{"compound": "the second transition state in the aqueous oxidation of the Si-Si bond of SiH(OSiH3)2-SiH3 (a cluster model of silicon's native oxide) by H2O2 with NH3", "system": "3 further explicit waters, etchant at 1 mol/L, its parts already together, multistep oxidation; at this point: Si-O forms, Si-Si breaks, O-O breaks and H transfer", "method": "ωB97M-V/SMD//B3LYP-D4", "Wiberg bond index of the Si–Si bond to the leaving group": 0.67, "intrinsic atomic orbital (IAO) charge on the Si center [e]": 1.33, "net atomic charge of the leaving Si from IAO population analysis [e]": 0.32}
{"compound": "first transition state in the aqueous cleavage of the Si-Si bond of SiHF2-SiH3 (a cluster model of silicon) by F⁻ with NH4⁺", "system": "3 further explicit waters, etchant at 1 mol/L, its parts already together, associative path; at this point: Si-F forms and Si-O forms", "method": "ωB97M-V/SMD//B3LYP-D4", "Wiberg bond index of the Si–Si bond to the leaving group": 0.92, "intrinsic atomic orbital (IAO) charge on the Si center [e]": 1.29, "net atomic charge of the leaving Si from IAO population analysis [e]": 0.33}
{"compound": "transition state in the aqueous oxidation of the Si-Si bond of Si(BH3⁻)(SiH3)(OH)-SiH3 (a cluster model of silicon with boron) by peracetic acid", "system": "3 further explicit waters, etchant at 1 mol/L, one-step oxidation; at this point: 2 Si-O bonds form, Si-Si breaks, O-O breaks and 2 H transfers", "method": "ωB97M-V/SMD//B3LYP-D4", "Wiberg bond index of the Si–Si bond to the leaving group": 0.81, "intrinsic atomic orbital (IAO) charge on the Si center [e]": 0.54, "net atomic charge of the leaving Si from IAO population analysis [e]": 0.56, "bond order (Wiberg) of the nascent Si–O bond": 0.10}
{"compound": "first transition state in the aqueous cleavage of the Si-Si bond of SiH3-SiH3 (a cluster model of silicon) by HF2⁻", "system": "2 further explicit waters, etchant at 1 mol/L, associative path; at this point: Si-F forms", "method": "ωB97M-V/SMD//B3LYP-D4", "Wiberg bond index of the Si–Si bond to the leaving group": 0.99, "intrinsic atomic orbital (IAO) charge on the Si center [e]": 0.50, "net atomic charge of the leaving Si from IAO population analysis [e]": 0.35, "bond order (Wiberg) of the nascent Si–F bond": 0.20}
{"compound": "the first intermediate in the aqueous cleavage of the Si-Si bond of SiH3-SiH3 (a cluster model of silicon) by F⁻", "system": "2 further explicit waters, etchant at 1 mol/L, associative path; at this point: adduct", "method": "ωB97M-V/SMD//B3LYP-D4", "Wiberg bond index of the Si–Si bond to the leaving group": 0.98, "intrinsic atomic orbital (IAO) charge on the Si center [e]": 0.55, "net atomic charge of the leaving Si from IAO population analysis [e]": 0.33, "Si–F Wiberg index for the newly created bond": 0.25}
{"compound": "first transition state in the aqueous cleavage of the Si-Si bond of SiH2(OH)-SiH3 (a cluster model of silicon) by OH⁻ with N(CH3)4⁺", "system": "3 further explicit waters, etchant at 1 mol/L, its parts already together, associative path; at this point: Si-O forms", "method": "ωB97M-V/SMD//B3LYP-D4", "Wiberg bond index of the Si–Si bond to the leaving group": 0.95, "intrinsic atomic orbital (IAO) charge on the Si center [e]": 0.86, "net atomic charge of the leaving Si from IAO population analysis [e]": 0.33, "bond order (Wiberg) of the nascent Si–O bond": 0.15}
{"compound": "TS-2 of aqueous OH⁻ attack cleaving the Si–Si bond in SiF3-SiH2F, a silicon cluster model", "system": "3 further explicit waters, etchant at 1 mol/L, associative path; at this point: Si-Si breaks", "method": "ωB97M-V/SMD//B3LYP-D4", "Wiberg bond index of the Si–Si bond to the leaving group": 0.20, "intrinsic atomic orbital (IAO) charge on the Si center [e]": 2.03, "net atomic charge of the leaving Si from IAO population analysis [e]": 0.27}
{"compound": "Si(OH)3–Si(SiH3)3 in aqueous solution", "system": "reactant, before attack at the bond written as a dash", "method": "ωB97M-V/SMD//B3LYP-D4", "Wiberg bond index of the Si–Si bond to the leaving group": 0.87, "intrinsic atomic orbital (IAO) charge on the Si center [e]": 1.59, "net atomic charge of the leaving Si from IAO population analysis [e]": -0.30, "HOMO level [eV]": -9.661, "E_LUMO (possibly a diffuse state) [eV]": 0.694}
{"compound": "second transition state in the aqueous oxidation of the Si-Si bond of Si(SiH3)2F-SiH3 (a cluster model of silicon) by H2O2 with NH3", "system": "3 further explicit waters, etchant at 1 mol/L, its parts already together, multistep oxidation; at this point: Si-O forms, Si-Si breaks, O-O breaks and H transfer", "method": "ωB97M-V/SMD//B3LYP-D4", "Wiberg bond index of the Si–Si bond to the leaving group": 0.68, "intrinsic atomic orbital (IAO) charge on the Si center [e]": 0.78, "net atomic charge of the leaving Si from IAO population analysis [e]": 0.26}
{"compound": "solvated second intermediate (INT2) in F⁻ cleavage of the Si-Si bond of cluster SiH(SiH3)2-SiH3 (Si model) in aqueous solution", "system": "1 further explicit water, etchant at 1 mol/L, associative path; at this point: with the bond broken and a new group on the center", "method": "ωB97M-V/SMD//B3LYP-D4", "Wiberg bond index of the Si–Si bond to the leaving group": 0.07, "intrinsic atomic orbital (IAO) charge on the Si center [e]": 0.69, "net atomic charge of the leaving Si from IAO population analysis [e]": -0.21, "Si–F Wiberg index for the newly created bond": 0.54}